Computed values

* K2 O4 Se1 (space group #62): r²SCAN mean Bader basin volume V_Bader of K 19.5 Å3, mean Bader basin volume V_Bader of Se 8.2 Å3, mean Bader basin volume V_Bader of O 17.8 Å3
* C14H17BrCl2N2S (space group #2): r²SCAN+rVV10 me* (DOS) 5.2 m0, effective density of states for electrons at T = 300 K 3e+20 cm⁻³, gap to the next-higher conduction band 0.02 eV, effective mass of a hole (m*h) 17 m0, effective hole mass for density of states calculations 12 m0, NV (300 K) 1.1e+21 cm⁻³
* Mo4 Ti1 V1 (space group #12): r²SCAN plasma energy ħω_p 6.41 eV, rms Fermi velocity ⟨v_F²⟩^(1/2) 6.05 ×10⁵ m/s, bulk resistivity × electron mean free path 7.73 ×10⁻¹⁶ Ω m², ħω_p,min 5.30 eV, largest intraband plasma frequency 6.94 eV, product of bulk resistivity and mean free path (ρ0λ) along the optimal axis 6.67 ×10⁻¹⁶ Ω m²
* P1 Pd3 Sr1 (space group #8): r²SCAN (ρλ)_max (worst transport axis) 41.5 ×10⁻¹⁶ Ω m²
* Ga2SbSe4 (space group P4/nnc): r²SCAN+rVV10 ratio of bulk modulus to shear modulus 1.23, longitudinal elastic wave velocity (vl) 3.28 km/s, transverse elastic wave velocity vt 2.05 km/s, mean sound velocity vm 2.26 km/s, Debye temp. 226 K, κph,min 0.46 W/mK
* B4 Hf1 La1 (space group #191): r²SCAN calculated band gap in the presence of spin-orbit coupling 0.00 eV
* In1 Mg5 Sn3 (space group #193): r²SCAN D(EF) with spin-orbit interaction 0.37 per eV per atom
* F6 In1 Ru1 (space group #12): r²SCAN+rVV10 me* 45.00 m0
* Ge1 La2 S1 (space group #141): r²SCAN+rVV10 lanthanum 5d occupation number per atom 2.0, lanthanum 4f occupation number per atom 0.1, centroid of the occupied La 4f PDOS (EF = 0) -1.60 eV, germanium 4s occupation number per atom 1.4, centroid of the occupied Ge 4s PDOS (EF = 0) -7.28 eV, germanium 4p occupation number per atom 3.0
* Ni5 Sc4 Sr1 (space group #123): r²SCAN abs. cross section per particle volume (small sphere in water, 400–700 nm) 23 μm²/μm³, abs. cross section per particle volume (small sphere in water, 700–1350 nm) 7.2 μm²/μm³
* Ce1 S12 Tl4 U3 (space group #229): r²SCAN+rVV10 dNN(U–S) 2.52 angstrom, dNN(Ce–S) 2.66 angstrom, dNN(Tl–S) 3.66 angstrom
* Sr2Ni2Zn (space group R-3m): r²SCAN+rVV10 (remark: elastically unstable) elastic tensor component C11 93.4 GPa, elastic tensor component C12 41.5 GPa, elastic tensor component C13 4.8 GPa, elastic tensor component C33 49.8 GPa, elastic tensor component C44 -12.0 GPa, elastic tensor component C14 -2.0 GPa
* Ir2 Mg5 (space group #194): r²SCAN hyperbolic bandwidth 0.00 eV, absorptive part ε2 of the interband dielectric function averaged from 800 to 2500 nm 37
* Ti2Ni4Zn3 (space group C2/m): r²SCAN elastic tensor component C44 86.0 GPa, elastic tensor component C55 53.9 GPa, elastic tensor component C66 103 GPa, elastic tensor component C15 36.2 GPa, elastic tensor component C25 -15.1 GPa, elastic tensor component C35 -25.7 GPa
* Hf2 Li2 Mn1 Se6 (space group #12): r²SCAN Mn quadrupolar coupling constant CQ (absolute value) 14.9 MHz, highest ν_NQR(Mn) 4.44 MHz, main component Vzz of the EFG tensor at Hf -3.17 ×10²¹ V/m², quadrupole asymmetry parameter for hafnium 0.52, Hf quadrupolar coupling constant CQ (absolute value) 258 MHz, highest ν_NQR(Hf) 53.7 MHz
* Ca1 F4 Rb2 (space group #139): r²SCAN band gap Eg neglecting spin-orbit coupling (r2SCAN) 6.80 eV
* ZrHSeI (space group R3m): HSE calculated minimum direct band gap 2.63 eV, calculated band gap in the presence of spin-orbit coupling 2.15 eV, calculated SOC-corrected minimum direct gap 2.48 eV
* Nb3SeS3 (space group P63/m): r²SCAN perceptual lightness L* 71, a* value -4, yellowness (b*) 1, colour coordinate C* (CIELAB) 4
* B1 S5 Sc6 (space group #12): r²SCAN DOS(EF) 0.38 per eV per atom
* Sr2NiRh3As4 (space group P-4m2): r²SCAN real relative permittivity (n² − k²) at 633 nm -3.7, Im(ε) at 633 nm 9.6
* La2 Rh3 Sn5 (space group #36): r²SCAN plasma energy ħω_p 2.85 eV, rms Fermi velocity ⟨v_F²⟩^(1/2) 3.60 ×10⁵ m/s, bulk resistivity × electron mean free path 24.4 ×10⁻¹⁶ Ω m², ħω_p,min 1.46 eV, largest intraband plasma frequency 4.18 eV, product of bulk resistivity and mean free path (ρ0λ) along the optimal axis 12.7 ×10⁻¹⁶ Ω m²
* Bi1 Cd2 Cl8 Na1 (space group #10): r²SCAN shifted to the HSE06 gap with spin–orbit coupling RI at 589 nm (35° from the c axis) 2.04, refractive index for 589 nm light polarised at an angle of 35° to the a-axis 2.06, refractive index nb at 589 nm 2.07
* Al3 Fe4 W1 (space group #123): r²SCAN cell volume per atom 13 Å³/atom
* Ga3 Ni2 Pt3 (space group #193): r²SCAN intensity reflection coefficient at 450 nm 46 %, intensity reflection coefficient at 550 nm 50 %, intensity reflection coefficient at 633 nm 57 %, intensity reflection coefficient at 650 nm 57 %
* ordered Mg0.2Hg0.8Se (space group #156): r²SCAN+rVV10 cell volume per atom 28 Å³/atom
* Au2 Ca2 Y1 (space group #127): r²SCAN D(EF) with spin-orbit interaction 0.58 per eV per atom
* Au2 Ca1 Mg4 (space group #136): r²SCAN (remark: metallic, and in good metals electrons carry most of the heat) ratio of bulk modulus to shear modulus 2.62, longitudinal elastic wave velocity (vl) 3.82 km/s, transverse elastic wave velocity vt 1.92 km/s, mean sound velocity vm 2.15 km/s, Debye temp. 229 K, κph,min 0.54 W/mK
* Ge4 La2 Pt1 Rh1 (space group #38): r²SCAN cell volume per atom 21 Å³/atom
* N3 Sc4 Zn1 (space group #194): r²SCAN DOS(EF) 0.38 per eV per atom
* Ag1 Ge3 La2 Pt4 (space group #115): r²SCAN calculated Eg 0.0 eV
* CaRu3O12 (space group R3c), 99Ru Mössbauer spectrum: r²SCAN Ru Mössbauer isomer shift with respect to ruthenium metal 0.85 mm/s, Ru quadrupole coupling constant 0.63 mm/s, main component Vzz of the EFG tensor at Ru 8.14 ×10²¹ V/m², quadrupole asymmetry parameter for ruthenium 0.60
* Al1 K3 Se3 (space group #14): r²SCAN+rVV10 elastic tensor component C44 7.9 GPa, elastic tensor component C55 9.8 GPa, elastic tensor component C66 6.9 GPa, elastic tensor component C15 3.3 GPa, elastic tensor component C25 -2.5 GPa, elastic tensor component C35 3.4 GPa